DFT results

| Formula | Space group | Theory | Result |
|---|---|---|---|
| Co2FeTi3 | #164 | DFT (r2SCAN) | distance between the nearest titanium and cobalt atoms 2.56 Å; distance between the nearest titanium and iron atoms 2.56 Å |
| RhZr5 | #123 | DFT (r2SCAN) | distance between the nearest zirconium and rhodium atoms 2.84 Å; shortest Zr–Zr bond length 3.13 Å |
| LaHfGa | P4/nmm | DFT (r2SCAN) | distance between the nearest hafnium and gallium atoms 2.85 Å; distance between the nearest lanthanum and gallium atoms 3.28 Å |
| Ga4LaRh | #63 | DFT (r2SCAN) | distance between the nearest rhodium and gallium atoms 2.41 Å; shortest Ga–Ga bond length 2.60 Å; distance between the nearest lanthanum and gallium atoms 3.03 Å |
| Cl4KY | #13 | r2SCAN+rVV10 | distance between the nearest yttrium and chlorine atoms 2.53 Å; distance between the nearest potassium and chlorine atoms 3.04 Å |
| TiFe2Pd6 | Fmmm | DFT (r2SCAN) | distance between the nearest iron and palladium atoms 2.59 Å; distance between the nearest titanium and palladium atoms 2.60 Å |
| Ba7Ga4Ge9 | #42 | DFT (r2SCAN) | distance between the nearest gallium and germanium atoms 2.45 Å; distance between the nearest barium and germanium atoms 3.35 Å |
| ordered W0.5Mo0.5 | #2 | DFT (r2SCAN) | shortest Mo–Mo bond length 2.73 Å; distance between the nearest tungsten and molybdenum atoms 2.73 Å |
| Al5Mn2Ta | #139 | DFT (r2SCAN) | distance between the nearest manganese and aluminum atoms 2.57 Å; distance between the nearest tantalum and aluminum atoms 2.75 Å |
| Bi4Ti | #72 | r2SCAN+rVV10 | distance between the nearest titanium and bismuth atoms 2.91 Å |
| Al5Rh6Ti | #65 | DFT (r2SCAN) | distance between the nearest rhodium and aluminum atoms 2.58 Å; distance between the nearest titanium and rhodium atoms 2.60 Å |
| C2H3CuN4 | #14 | r2SCAN+rVV10 | distance between the nearest nitrogen and hydrogen atoms 1.01 Å; distance between the nearest carbon and hydrogen atoms 1.08 Å; distance between the nearest carbon and nitrogen atoms 1.32 Å; distance between the nearest copper and nitrogen atoms 1.92 Å |
| Al2Mg2Zn | #127 | DFT (r2SCAN) | distance between the nearest zinc and aluminum atoms 2.54 Å; distance between the nearest magnesium and aluminum atoms 2.86 Å |
| ClO8Si2Y3 | #62 | DFT (r2SCAN) | distance between the nearest silicon and oxygen atoms 1.61 Å; distance between the nearest yttrium and oxygen atoms 2.21 Å; distance between the nearest yttrium and chlorine atoms 2.79 Å |
| Cd3OsSc4 | #123 | DFT (r2SCAN) | distance between the nearest scandium and osmium atoms 2.78 Å; distance between the nearest scandium and cadmium atoms 3.05 Å |
| InTe3YZn | #62 | r2SCAN+rVV10 | distance between the nearest zinc and tellurium atoms 2.64 Å; distance between the nearest yttrium and tellurium atoms 3.07 Å; distance between the nearest indium and tellurium atoms 3.40 Å |
| Gd3O24Y13 | #1 | DFT (r2SCAN) | distance between the nearest yttrium and oxygen atoms 2.25 Å; distance between the nearest gadolinium and oxygen atoms 2.27 Å |
| Cl5MnRa | #9 | r2SCAN+U+rVV10 | distance between the nearest manganese and chlorine atoms 2.27 Å; distance between the nearest radium and chlorine atoms 3.26 Å |
| I4NaNp | #12 | r2SCAN+rVV10 | distance between the nearest neptunium and iodine atoms 3.07 Å; distance between the nearest sodium and iodine atoms 3.16 Å |
| MnSe5Zn4 | #82 | r2SCAN+rVV10 | distance between the nearest zinc and selenium atoms 2.44 Å; distance between the nearest manganese and selenium atoms 2.52 Å |
| Zr4RhPt | Cmmm | DFT (r2SCAN) | distance between the nearest zirconium and platinum atoms 2.87 Å; distance between the nearest zirconium and rhodium atoms 2.87 Å |
| Ag2GaSnSr | #107 | DFT (r2SCAN) | distance between the nearest silver and gallium atoms 2.64 Å; distance between the nearest gallium and tin atoms 2.67 Å; distance between the nearest strontium and silver atoms 3.51 Å |
| Cs3Te6ThU2 | #12 | r2SCAN+rVV10 | distance between the nearest thorium and tellurium atoms 3.16 Å; distance between the nearest uranium and tellurium atoms 3.19 Å; distance between the nearest cesium and tellurium atoms 3.76 Å |
| Ce2O3 | #164 | r2SCAN+U | distance between the nearest cerium and oxygen atoms 2.33 Å |